First-principles data

1. CsRbCuAs (space group Pmn21), (1 0 1) surface plane: DFT-r2SCAN surface energy σ 0.23 J m-2
2. Ca3SnTe4 (space group Cmmm), (100) surface: DFT-r2SCAN surface energy σ 0.32 J m-2
3. Ti3V2Re4Pd (space group P4/mmm), (001) surface: DFT-r2SCAN surface energy σ 3.13 J m-2
4. Pd2CuB (space group Cmcm), (0 2 1) surface plane: DFT-r2SCAN surface energy σ 1.49 J m-2
5. La2CuGa3 (space group P-6m2), (10-12) surface plane: DFT-r2SCAN surface energy σ 0.97 J m-2
6. YCu4Au (space group F-43m), (3 3 1) surface plane: DFT-r2SCAN surface energy σ 1.64 J m-2
7. Pb2Bi2O4Te (space group I4/mmm), (0 0 1) surface plane: r2SCAN+rVV10 surface energy σ 0.21 J m-2
8. TaCoSi (space group Pnma), (0 1 3) surface plane, spin-restricted: DFT-r2SCAN surface energy σ 2.94 J m-2
9. beryllium aluminate (BeAl2O4) (space group Fd-3m), (1 0 0) surface plane: DFT-r2SCAN surface energy σ 1.59 J m-2
10. KGa3O5 (space group P212121), (1 0 0) surface plane: DFT-r2SCAN surface energy σ 0.99 J m-2
11. BaLaAlO4 (space group P212121), (1 1 1) surface plane: DFT-r2SCAN surface energy σ 1.10 J m-2
12. Sr2Ca2GeTe2 (space group Fdd2), (1 1 0) surface plane: r2SCAN+rVV10 (remark: perhaps lowered by a distortion) surface energy σ 0.65 J m-2